Computed values

HSEsol gives NbNi2Si2 [I4/mmm, no. 139] a V/N of 12.4 Å³/atom.

PBEsol gives Sr4MgAsP7 [Cm, no. 8] an electron band mass of 0.41 m₀.